* tetragonal Ga3 Si1 Sr1 (space group I4mm, No. 107): DFT (PBEsol) lowest zone-center optical phonon frequency (negative if imaginary) 84.76 cm^-1, phonon contribution to the basal-plane electrical resistivity at 300 K 12.61 μΩ·cm, e-ph resistivity at 300 K (I ∥ c) 62.17 μΩ·cm, electron-phonon coupling constant λ 0.387, average distance an electron travels between collisions at 300 K 11.35 nm
* rhombohedral Cd3 Hg1 Se1 Te3 (space group R3m, No. 160): PET-OMAD-S (machine-learned potential) lowest zone-center optical phonon frequency (negative if imaginary) 19.35 cm^-1, lattice thermal conductivity at 300 K, averaged over x, y and z 1.140 W m⁻¹ K⁻¹, lattice thermal conductivity perpendicular to the c axis at 300 K 1.327 W m⁻¹ K⁻¹, c-axis κ_lat at 300 K 0.766 W m⁻¹ K⁻¹, average lattice thermal conductivity of the isotopically pure crystal at 300 K 1.147 W m⁻¹ K⁻¹